DFT results

When the neutral Te vacancy (site 5 of 6) in a sheet of BiIn₂SbTe₆ (20-atom supercell, elemental reference states) is calculated with PET-OMat-S (machine-learned potential), the formation enthalpy is 0.95 eV.
When the neutral Au vacancy (4-fold site) in CaAu₂GaAl (space group P4/nmm, no. 129) (30-atom supercell, elemental reference states) is calculated with SevenNet-0 (machine-learned potential), the formation enthalpy is 0.79 eV.
We ran TM on the neutral Ta vacancy (8-fold site) in Ta₈Cr (space group I4/mmm, no. 139) (tantalum-rich, 27 atoms/cell) (remark: doubtful: it includes the strain energy of another functional's geometry) and found that its formation enthalpy is 3.24 eV.
When a neutral K vacancy in KTaO3 (space group C2/m) (30-atom cell, from the pure elements) is calculated with DFT (PBEsol), the formation enthalpy is 4.28 eV.
When the neutral In vacancy in BaAg₃In₄ (space group P4/mmm, no. 123) (32-atom supercell, elemental reference states) is calculated with MACE-MPA-0 (machine-learned potential), the formation enthalpy is 0.96 eV.
We ran AM05 on a neutral Zn antisite on the Cd site in ordered Cd₀.₂₅Hg₀.₂₅Zn₀.₅S (space group Pm, no. 6) (32-atom supercell, elemental reference states) (remark: doubtful: it includes the strain energy of another functional's geometry) and found that its formation enthalpy is -0.24 eV.
We ran AM05 on the neutral Hf vacancy (site 1 of 2) in ScHf₂TaC₄ (space group P2/m, no. 10) (32-atom supercell, elemental reference states) (remark: doubtful: it includes the strain energy of another functional's geometry) and found that its formation enthalpy is 9.27 eV.
We ran PET-MAD-S 1.6 (machine-learned potential) on a neutral La vacancy in La3Rh2AgIn3 (space group P31m) (27-atom cell, from the pure elements) and found that its formation enthalpy is 3.19 eV.